Simulation summary

Calculations on rocksalt-structured AlN with 8.33% of its cation sites taken by Li and 8.33% by V (σ = 0, single SQS configuration, Al40Li4V4N48) with HSE06 on r2SCAN+rVV10 geometries (remark: not checked against measurements) yield a valence band offset relative to the wurtzite phase (anion-aligned) of 0.20 eV and a CBM offset from the wurtzite phase with alignment at the anions of 1.12 eV. With HSE06 on r2SCAN+rVV10 geometries, we obtain for zinc blende ZnO doped with Y on 8.33% of cation sites, charge-compensated by cation vacancies on 4.17% of cation sites (σ = 0, single SQS configuration, Zn42Y4O48) (remark: not checked against measurements) a valence band offset relative to the wurtzite phase (anion-aligned) of -0.14 eV and a CBM offset from the wurtzite phase with alignment at the anions of -0.04 eV. Calculations on B3-type AlN with cation-site occupancies of 8.33% Ga and 8.33% Y (σ = 0, single SQS configuration, Al40Ga4Y4N48) with HSE06 on r2SCAN+rVV10 geometries (remark: not checked against measurements) yield a valence band offset relative to the wurtzite phase (anion-aligned) of -0.20 eV and a CBM offset from the wurtzite phase with alignment at the anions of -0.61 eV. Calculations on B3-type Al0.67Sc0.33N with cation-site occupancies of 4.17% Zn and 4.17% Hf (σ = 0, single SQS configuration, Al28Sc16Hf2Zn2N48) with HSE06 on r2SCAN+rVV10 geometries (remark: not checked against measurements) yield a valence band offset relative to the wurtzite phase (anion-aligned) of 0.14 eV and a CBM offset from the wurtzite phase with alignment at the anions of -0.51 eV.